crystal & system & method & remark & ⁶⁷Zn NQCC (C_Q) [MHz] \\
\hline
a-InGaZnO4 model prepared by cooling at 270 K/ps & Zn atom (bonded to 4 O; 2.62 Å from the defect) at interstitial H (charge +1; as a hydroxyl; nearest metals Zn at 2.6 Å, Zn at 2.6 Å, Zn at 2.7 Å, In at 2.9 Å and Ga at 3.1 Å) & LAK on r2SCAN geometries & such values missed their lab check; a learned potential made the glass; the sign means little, as η is near 1 & -21.6 \\